Simulation summary

crystal, case, functional, remark, thermochemical threshold at 0 K [eV]
gas-phase dissociative ionization e⁻ + Te(NH2)(NHtBu) → Te(NHtBu) + NH2⁺ + 2 e⁻, -, CCSD(T)//ωB97X-D3(BJ), not checked against measurements, 13.39
gas-phase dissociative ionization e⁻ + Zr(NMe2)3 → Zr(NMe2)2 + NMe2⁺ (rearranged) + 2 e⁻, -, ωB97M-V//ωB97X-D3(BJ), not checked against measurements; a ground state's spin is unsure; spin-contaminated, 9.60
the gas-phase dissociative ionization e⁻ + RhCp(CO)(thf) → RhCp(CO)⁺ + THF + 2 e⁻, thf: tetrahydrofuran, r2SCAN-D4//ωB97X-D3(BJ), not checked against measurements, 7.87
gas-phase ion-pair formation e⁻ + Ge(NMe2) → Ge⁻ + NMe2⁺ (rearranged) + e⁻, -, B2GP-PLYP-D3(BJ)//ωB97X-D3(BJ), not checked against measurements, 7.84
gas-phase dissociative electron attachment e⁻ + SiCl3(NHtBu) → SiCl3 + NHtBu⁻, -, CCSD(T)//ωB97X-D3(BJ), not checked against measurements, 3.74
gas-phase dissociative ionization e⁻ + FeCp(NH2) → FeCp⁺ + NH2 + 2 e⁻, -, CCSD(T)//ωB97X-D3(BJ), not checked against measurements, 10.40
gas-phase dissociative ionization e⁻ + Y(NH2)(OEt)2 → Y(NH2)(OEt) + OEt⁺ (rearranged) + 2 e⁻, -, CCSD(T)//ωB97X-D3(BJ), not checked against measurements, 11.22
the gas-phase ion-pair formation e⁻ + GeH3(hmds) → GeH3⁻ + hmds⁺ (rearranged) + e⁻, hmds: bis(trimethylsilyl)amido, r2SCAN-D4//ωB97X-D3(BJ), not checked against measurements, 7.68
"gas-phase electron–BCl2(NC4H8) collision process yielding the BCl(NC4H8)⁺ fragment ion, a neutral Cl atom and 2 free electrons", ligand: pyrrolidino, PBE0-D3(BJ)//ωB97X-D3(BJ), not checked against measurements, 11.41
the gas-phase dissociative ionization e⁻ + CrO2H(OiPr) → CrO2(OiPr) + H⁺ + 2 e⁻, -, CCSD(T)//ωB97X-D3(BJ), not checked against measurements; some of this molecule's thresholds have a large triples correction; spin-contaminated, 16.21
the gas-phase dissociative electron attachment e⁻ + Sn(hmds)(OH) → Sn(hmds) + OH⁻, hmds: bis(trimethylsilyl)amido, ωB97M-V//ωB97X-D3(BJ), not checked against measurements, 2.31
gas-phase dissociative ionization e⁻ + Cu(acac)(thf) → Cu(thf) + acac⁺ (rearranged) + 2 e⁻, "acac: acetylacetonato, thf: tetrahydrofuran", ωB97M-V//ωB97X-D3(BJ), not checked against measurements, 12.28
gas-phase ion-pair formation e⁻ + MgCp(OSiMe3) → MgCp⁺ + OSiMe3⁻ + e⁻, -, ωB97M-V//ωB97X-D3(BJ), not checked against measurements, 8.60
gas-phase ion-pair formation e⁻ + MgPhCl → MgPh⁺ + Cl⁻ + e⁻, -, ωB97M-V//ωB97X-D3(BJ), not checked against measurements, 7.84
gas-phase dissociative ionization e⁻ + CoCp(CO)(NMe3) → CoCp(CO)⁺ + NMe3 + 2 e⁻, -, B2GP-PLYP-D3(BJ)//ωB97X-D3(BJ), not checked against measurements; a ground state's spin is unsure; spin-contaminated, 7.73
the gas-phase dissociative electron attachment e⁻ + YH(NMe2)2 → Y(NMe2)2⁻ + H, -, r2SCAN-D4//ωB97X-D3(BJ), not checked against measurements, 2.37
the gas-phase ion-pair formation e⁻ + AsH(NMe2) → AsH⁻ + NMe2⁺ (rearranged) + e⁻, -, r2SCAN-D4//ωB97X-D3(BJ), not checked against measurements, 7.16
gas-phase dissociative ionization e⁻ + SiF2(OtBu) → SiF2 + OtBu⁺ (rearranged) + 2 e⁻, -, CCSD(T)//ωB97X-D3(BJ), not checked against measurements, 8.91
gas-phase DEA channel Cr(CO)5(N2) + e⁻ → Cr(CO)4(N2)⁻ + CO, -, B2GP-PLYP-D3(BJ)//ωB97X-D3(BJ), not checked against measurements; the double hybrid and the other functionals disagree; spin-contaminated, 0.52
gas-phase dissociative ionization e⁻ + BMe2(dmae) → BMe(dmae)⁺ + CH3 + 2 e⁻, dmae: 2-dimethylaminoethoxo, B2GP-PLYP-D3(BJ)//ωB97X-D3(BJ), not checked against measurements, 7.66
the gas-phase dissociative ionization e⁻ + Sb(tBu)Cl2 → Sb(tBu)Cl + Cl⁺ + 2 e⁻, -, r2SCAN-D4//ωB97X-D3(BJ), not checked against measurements, 16.53
gas-phase dissociative ionization W(CO)5(thf) + e⁻ → W(CO)5⁺ + C4H8O + 2 e⁻, thf: tetrahydrofuran, ωB97M-V//ωB97X-D3(BJ), not checked against measurements; far from the other functionals, 9.17
the gas-phase ion-pair formation e⁻ + SbCl2(OiPr) → SbCl(OiPr)⁺ + Cl⁻ + e⁻, -, r2SCAN-D4//ωB97X-D3(BJ), not checked against measurements, 7.41
gas-phase dissociative ionization e⁻ + Nb(O)H(OiPr)2 → NbH(OiPr)2 + O⁺ + 2 e⁻, -, ωB97M-V//ωB97X-D3(BJ), not checked against measurements, 21.30